Computed values

Formula & Space group & Theory & Remark & Result \\
\hline
CaAl2C2 & P-3m1 & DFT-LDA & - & C$_{13}$ 54.62 GPa; C$_{33}$ 258.6 GPa; C$_{44}$ 115.6 GPa; Poisson's ratio from the Hill-averaged bulk and shear moduli 0.169; aggregate compressional wave velocity V$_{P}$ 9.746 km/s; isotropic aggregate V$_{S}$ 6.153 km/s \\
Sc$_{2}$AsO & R$\bar{3}$m & DFT (PBEsol) & - & C$_{13}$ 89.87 GPa; C$_{33}$ 213.7 GPa; C$_{44}$ 96.47 GPa; direction-averaged Drude plasma frequency 3.930 eV; ħω_p,ab 4.034 eV; bare c-axis plasma frequency ω$_{p}$,c 3.713 eV \\
LuAlCO & P6$_{3}$mc & DFT (PBEsol) & - & C$_{13}$ 104.2 GPa; C$_{33}$ 316.0 GPa; C$_{44}$ 109.5 GPa; Poisson's ratio from the Hill-averaged bulk and shear moduli 0.228; aggregate compressional wave velocity V$_{P}$ 6.518 km/s; isotropic aggregate V$_{S}$ 3.867 km/s \\
MoPt$_{2}$Au & P4/mmm & HSE06 hybrid DFT & - & C$_{13}$ 186.4 GPa; C$_{33}$ 303.3 GPa; C$_{44}$ 80.85 GPa; Poisson's ratio from the Hill-averaged bulk and shear moduli 0.342; aggregate compressional wave velocity V$_{P}$ 4.322 km/s; isotropic aggregate V$_{S}$ 2.120 km/s \\
ordered In$_{0.8}$Al$_{0.2}$P & I$\bar{4}$m2 & r2SCAN meta-GGA & - & C$_{13}$ 55.92 GPa; C$_{33}$ 104.2 GPa; C$_{44}$ 49.23 GPa; Poisson's ratio from the Hill-averaged bulk and shear moduli 0.279; Vickers hardness (empirical model) 5.655 GPa; aggregate compressional wave velocity V$_{P}$ 5.311 km/s \\
CdAl$_{4}$As$_{4}$Te & R3m & DFT (PBEsol) & - & C$_{13}$ 36.51 GPa; C$_{33}$ 128.6 GPa; C$_{44}$ 25.19 GPa; Poisson's ratio from the Hill-averaged bulk and shear moduli 0.292; aggregate compressional wave velocity V$_{P}$ 4.932 km/s; isotropic aggregate V$_{S}$ 2.674 km/s \\
RbGeP & R3m & DFT-LDA & - & C$_{13}$ 19.68 GPa; C$_{33}$ 85.09 GPa; C$_{44}$ 26.17 GPa; Poisson's ratio from the Hill-averaged bulk and shear moduli 0.229; aggregate compressional wave velocity V$_{P}$ 4.378 km/s; isotropic aggregate V$_{S}$ 2.597 km/s \\
BaPtSeO6 & P312 & DFT (PBEsol) & - & C$_{13}$ 59.74 GPa; C$_{33}$ 137.3 GPa; C$_{44}$ 37.24 GPa; Poisson's ratio from the Hill-averaged bulk and shear moduli 0.324; aggregate compressional wave velocity V$_{P}$ 5.066 km/s; isotropic aggregate V$_{S}$ 2.583 km/s \\
TiSiC2 & P3m1 & DFT (PBEsol) & - & C$_{13}$ 135.8 GPa; C$_{33}$ 192.0 GPa; C$_{44}$ 70.87 GPa; Poisson's ratio from the Hill-averaged bulk and shear moduli 0.311; aggregate compressional wave velocity V$_{P}$ 8.868 km/s; isotropic aggregate V$_{S}$ 4.646 km/s \\
TiNbMoGa & P4mm & HSE06 hybrid DFT & - & C$_{13}$ 118.8 GPa; C$_{33}$ 251.9 GPa; C$_{44}$ 91.84 GPa; Poisson's ratio from the Hill-averaged bulk and shear moduli 0.282; aggregate compressional wave velocity V$_{P}$ 6.092 km/s; isotropic aggregate V$_{S}$ 3.356 km/s \\
In$_{2}$LaNaI$_{6}$ & No. 146 & DFT (PBEsol) & - & C$_{13}$ 11.02 GPa; C$_{33}$ 13.67 GPa; C$_{44}$ 4.48 GPa; Poisson's ratio from the Hill-averaged bulk and shear moduli 0.394; aggregate compressional wave velocity V$_{P}$ 1.993 km/s; isotropic aggregate V$_{S}$ 0.834 km/s \\
Zr2InN & R-3m & DFT (PBEsol) & - & C$_{13}$ 93.95 GPa; C$_{33}$ 239.9 GPa; C$_{44}$ 74.29 GPa; Poisson's ratio from the Hill-averaged bulk and shear moduli 0.267; aggregate compressional wave velocity V$_{P}$ 5.705 km/s; isotropic aggregate V$_{S}$ 3.214 km/s \\
CuY$_{3}$N$_{2}$S$_{2}$ & P$\bar{4}$m2 & DFT (PBEsol) & - & C$_{13}$ 88.40 GPa; C$_{33}$ 83.19 GPa; C$_{44}$ 3.67 GPa; Poisson's ratio from the Hill-averaged bulk and shear moduli 0.449; aggregate compressional wave velocity V$_{P}$ 4.735 km/s; isotropic aggregate V$_{S}$ 1.441 km/s \\
Ta2W2Co & I4/mmm & DFT (PBEsol) & not the ground state & C$_{13}$ 176.2 GPa; C$_{33}$ 335.8 GPa; C$_{44}$ 86.69 GPa; largest local spin magnetic moment μ$_{spin}$ 0.524 Bohr magnetons; Poisson's ratio from the Hill-averaged bulk and shear moduli 0.343; aggregate compressional wave velocity V$_{P}$ 4.621 km/s \\
Ga4P2AsSb & P-4m2 & r2SCAN meta-GGA & - & C$_{13}$ 50.68 GPa; C$_{33}$ 118.7 GPa; C$_{44}$ 56.89 GPa; Poisson's ratio from the Hill-averaged bulk and shear moduli 0.235; Vickers hardness (empirical model) 7.089 GPa; aggregate compressional wave velocity V$_{P}$ 5.271 km/s \\
Sr$_{2}$PdCu & R3m & r2SCAN meta-GGA & - & C$_{13}$ 9.42 GPa; C$_{33}$ 31.93 GPa; C$_{44}$ 5.29 GPa; Poisson's ratio from the Hill-averaged bulk and shear moduli 0.319; aggregate compressional wave velocity V$_{P}$ 2.996 km/s; isotropic aggregate V$_{S}$ 1.546 km/s \\